Computed values

1. a C dangling bond (backed by three Si) near the interface of SiO2 on the polar faces of 4H-SiC, 0.8 Å into the 4H-SiC from interface 2, the C face, (000-1), of 4H-SiC against SiO2, total charge 0, reaction: C-F + H2O → C-OH + HF: hybrid DFT (HSE06) (remark: one path at one site in one model; the reactants have a lower arrangement; not checked against measurements) initial-state energy E_IS referenced to the isolated neutral passivated dangling bond and H2O(g) 0.03 eV
2. a Si dangling bond (backed by three Si) near the interface of SiO2 on Si0.75Ge0.25(001) strained to Si, 0.8 Å into the Si0.75Ge0.25 from interface 2, total charge 0, reaction: Si-F + H2O → Si-OH + HF: HISS (remark: one path at one site in one model; may include a change elsewhere in the stack; not checked against measurements) initial-state energy E_IS referenced to the isolated neutral passivated dangling bond and H2O(g) 0.66 eV, transition-state energy E_TS referenced to the isolated neutral passivated dangling bond and H2O(g) 1.38 eV, final-state energy relative to the isolated neutral passivated site and gas-phase H2O 0.97 eV
3. Si(001) surface covered with Si4O5N2, Si dangling bond (backed by three Si, a model of the Pb1 centre) near the interface, 1.0 Å into the Si from interface 2, total charge 0, reaction: among the atoms of Si-F + H2O, a step that breaks Si-F and Si-O and forms Si-O and Si-F: hybrid DFT (HSE06) (remark: one path at one site in one model; not checked against measurements) initial-state energy E_IS referenced to the isolated neutral passivated dangling bond and H2O(g) -0.11 eV, final-state energy relative to the isolated neutral passivated site and gas-phase H2O 0.74 eV